Simulation summary

* Sr2MnTiO6 (space group P4/mmm, #123): r²SCAN+SOC magnetocrystalline anisotropy coefficient 0.029 MJ/m³
* MnCoIrGa (space group F-43m, #216): r²SCAN+SOC magnetocrystalline anisotropy coefficient -0.094 MJ/m³, anisotropy energy E_ani -0.015 meV per magnetic atom
* VPt6Ag (space group P4/mmm, #123): r²SCAN+SOC magnetocrystalline anisotropy coefficient -0.67 MJ/m³, anisotropy energy E_ani -0.51 meV per magnetic atom
* Ag2Cr2AsS6 (space group C2/m, #12): r²SCAN+SOC magnetocrystalline anisotropy coefficient 0.018 MJ/m³, anisotropy energy E_ani 0.013 meV per magnetic atom
* YScCo2Ge2 (space group P-3m1, #164): r²SCAN+SOC magnetocrystalline anisotropy coefficient -0.12 MJ/m³, anisotropy energy E_ani -0.037 meV per magnetic atom
* BaZnMnSe3 (space group Cmcm): r²SCAN+SOC magnetocrystalline anisotropy coefficient 0.017 MJ/m³, anisotropy energy E_ani 0.015 meV per magnetic atom
* Co2Ni5Pd4 (space group C2/m, #12): r²SCAN+SOC magnetocrystalline anisotropy coefficient 0.21 MJ/m³, anisotropy energy E_ani 0.025 meV per magnetic atom, anisotropy field Ba 0.68 T, magnetic hardness parameter √(K/(μ₀M_s²)) 0.66, BH_max limit 122 kJ/m³
* NiPd2 (space group I4/mmm, #139): r²SCAN+SOC magnetocrystalline anisotropy coefficient -1.33 MJ/m³, anisotropy energy E_ani -0.34 meV per magnetic atom
* CrMn2Ru (space group P4/mmm, #123): r²SCAN+SOC magnetocrystalline anisotropy coefficient 0.44 MJ/m³, anisotropy energy E_ani 0.050 meV per magnetic atom, anisotropy field Ba 1.3 T, magnetic hardness parameter √(K/(μ₀M_s²)) 0.86, BH_max limit 149 kJ/m³
* SrWMnP2 (space group I-4m2, #119): r²SCAN+SOC magnetocrystalline anisotropy coefficient 3.18 MJ/m³, anisotropy energy E_ani 1.9 meV per magnetic atom, anisotropy field Ba 21 T, magnetic hardness parameter √(K/(μ₀M_s²)) 5.36, BH_max limit 28 kJ/m³
* CrMn3Ir12 (space group P4/mmm, #123): r²SCAN+SOC magnetocrystalline anisotropy coefficient -4.97 MJ/m³, anisotropy energy E_ani -1.7 meV per magnetic atom
* CrAu3 (space group I4/mmm, #139): r²SCAN+SOC magnetocrystalline anisotropy coefficient 1.11 MJ/m³, anisotropy energy E_ani 0.47 meV per magnetic atom
* YFeSi3 (space group Cmmm, #65): r²SCAN+SOC magnetocrystalline anisotropy coefficient 0.032 MJ/m³, anisotropy energy E_ani 0.017 meV per magnetic atom
* TaMnIrPt (space group Pmmm, #47): r²SCAN+SOC magnetocrystalline anisotropy coefficient 0.82 MJ/m³, anisotropy energy E_ani 0.31 meV per magnetic atom, anisotropy field Ba 3.7 T, magnetic hardness parameter √(K/(μ₀M_s²)) 1.81, BH_max limit 63 kJ/m³
* CaCo (space group R-3m, #166): r²SCAN+SOC magnetocrystalline anisotropy coefficient -0.39 MJ/m³, anisotropy energy E_ani -0.12 meV per magnetic atom
* CrRh2Ir (space group Ama2, #40): r²SCAN+SOC magnetocrystalline anisotropy coefficient 1.88 MJ/m³, anisotropy energy E_ani 0.64 meV per magnetic atom
* Y4Mg3Co (space group P4/mmm): r²SCAN+SOC magnetocrystalline anisotropy coefficient -0.014 MJ/m³, anisotropy energy E_ani -0.018 meV per magnetic atom
* ScCo3B (space group Pm-3m, #221): r²SCAN+SOC magnetocrystalline anisotropy coefficient -0.36 MJ/m³, anisotropy energy E_ani -0.043 meV per magnetic atom
* MnCuGa (space group P63/mmc): r²SCAN+SOC magnetocrystalline anisotropy coefficient 0.46 MJ/m³, anisotropy energy E_ani 0.12 meV per magnetic atom
* Ti4CoNi3 (space group Pmma): r²SCAN+SOC magnetocrystalline anisotropy coefficient 0.025 MJ/m³, anisotropy energy E_ani 0.017 meV per magnetic atom
* Co6NiP4 (space group P-6m2): r²SCAN+SOC magnetocrystalline anisotropy coefficient 0.024 MJ/m³, anisotropy energy E_ani 0.0059 meV per magnetic atom
* Sc2NbFe9 (space group R-3m, #166): r²SCAN+SOC magnetocrystalline anisotropy coefficient -0.57 MJ/m³, anisotropy energy E_ani -0.066 meV per magnetic atom
* Y4ZrCo5 (space group P4/mmm, #123): r²SCAN+SOC magnetocrystalline anisotropy coefficient -0.050 MJ/m³, anisotropy energy E_ani -0.012 meV per magnetic atom
* LaCo5P2 (space group Immm): r²SCAN+SOC magnetocrystalline anisotropy coefficient 0.0065 MJ/m³, anisotropy energy E_ani 0.0011 meV per magnetic atom
* NiPd5Cu4 (space group P4/mmm, #123): r²SCAN+SOC magnetocrystalline anisotropy coefficient -0.043 MJ/m³, anisotropy energy E_ani -0.035 meV per magnetic atom
* VPd4Ag (space group Pmmm, #47): r²SCAN+SOC magnetocrystalline anisotropy coefficient 0.024 MJ/m³, anisotropy energy E_ani 0.014 meV per magnetic atom
* TaMo2O6 (space group P4_2nm, #102): r²SCAN+SOC magnetocrystalline anisotropy coefficient 0.38 MJ/m³, anisotropy energy E_ani 0.13 meV per magnetic atom
* MnFe2 (space group Cmcm, #63): r²SCAN+SOC magnetocrystalline anisotropy coefficient 0.54 MJ/m³, anisotropy energy E_ani 0.044 meV per magnetic atom, anisotropy field Ba 0.49 T, magnetic hardness parameter √(K/(μ₀M_s²)) 0.30, BH_max limit 893 kJ/m³
* Sc2MnCo3 (space group P6_3/mmc, #194): r²SCAN+SOC magnetocrystalline anisotropy coefficient 0.29 MJ/m³, anisotropy energy E_ani 0.039 meV per magnetic atom, anisotropy field Ba 0.83 T
* BiCr(PO4)2 (space group P-3m1): r²SCAN+SOC magnetocrystalline anisotropy coefficient -0.067 MJ/m³, anisotropy energy E_ani -0.062 meV per magnetic atom
* MnNi3 (space group I4/mmm, #139): r²SCAN+SOC magnetocrystalline anisotropy coefficient 1.28 MJ/m³, anisotropy energy E_ani 0.090 meV per magnetic atom, anisotropy field Ba 2.2 T, magnetic hardness parameter √(K/(μ₀M_s²)) 0.86, BH_max limit 431 kJ/m³; vs experimental value: MnNi3 (L1_2, Pm-3m): magnetic anisotropy constant 0.03 MJ/m³
* TiNi6Ga (space group P4/mmm): r²SCAN+SOC magnetocrystalline anisotropy coefficient -0.036 MJ/m³, anisotropy energy E_ani -0.0040 meV per magnetic atom